DFT results

Q: What does LDA give for FeIr3 in Pm-3m (remark: doubtful)?
A: The largest spin moment on one atom is 0.026 μB.

Q: What does PBEsol+U give for the BaOsCoO6(11-20) surface in P312 (slab thickness = 5.1 Å)?
A: The largest spin moment on one atom is 2.802 μB.

Task: estimate the r²SCAN result for the (100) surface of Cu2MnSiS4 in I-42m (10.6 Å film).
Answer: largest spin moment on one atom 4.246 μB

Task: estimate the LDA result for a free-standing 2D crystal of CdMn2Br6 in C2/m (2L).
Answer: largest spin moment on one atom 4.329 μB

Q: What does PBEsol give for the Sr2CuGe2O7(100) surface in P-421m (slab thickness = 12.4 Å)?
A: The largest spin moment on one atom is 0.560 μB.

Task: estimate the r2SCAN+rVV10 result for Mn3B2O6 in Pnnm (remark: not the ground state).
Answer: largest spin moment on one atom 4.397 μB

Q: What does r²SCAN give for Si substituting for As in FrK2As in Fm-3m (1 in 8) (remark: doubtful)?
A: The largest spin moment on one atom is 0.571 μB.

Task: estimate the PBEsol result for a vanadium atom occupying a hafnium lattice site in Ba3Hf2O7 in I4/mmm (substituted fraction x = 1/4).
Answer: largest spin moment on one atom 0.919 μB

Q: What does HSE06 give for Sc2IrCrO8 in Cmmm?
A: The largest spin moment on one atom is 1.347 μB.

Task: estimate the r²SCAN result for Rh substituting for Ge in beta-Ge3N4 in P63/m (1 in 18) (remark: doubtful: differences from other cells or methods may come from unequal k-meshes, smearings or other settings).
Answer: largest spin moment on one atom 0.425 μB

Q: What does HISS give for the MnGa2O4(010) surface in C2/m (slab thickness = 6.0 Å) (remark: not the ground state)?
A: The largest spin moment on one atom is 4.399 μB.

Task: estimate the LDA+U result for KFeMo2O8 in P-3.
Answer: largest spin moment on one atom 4.138 μB